[r²SCAN+U shifted to the HSE06 gap] CaCoO(AsO4) (P212121): n (E ∥ a, λ = 589 nm) = 2.32, n (E ∥ b, λ = 589 nm) = 1.91, nc(589 nm) = 1.93
[r²SCAN + spin-orbit coupling] Rh3B (Cmcm): MAE density = 0.085 MJ/m³, anisotropy energy E_ani = 0.0085 meV per magnetic atom
[r²SCAN + spin-orbit coupling] ZrFeNiSi2 (I-4m2): MAE density = 0.089 MJ/m³, anisotropy energy E_ani = 0.038 meV per magnetic atom
[DFT-r2SCAN] NiPd3Au4 (I4/mmm): principal component of the electric field gradient at the nickel site = -15.9 ×10²¹ V/m², asymmetry parameter η of the Ni EFG tensor = 0.04, magnitude of the Ni quadrupole coupling constant = 62.4 MHz, highest Ni NQR frequency = 31.2 MHz, principal component of the electric field gradient at the gold site = -4.34 ×10²¹ V/m², asymmetry parameter η of the Au EFG tensor = 0.66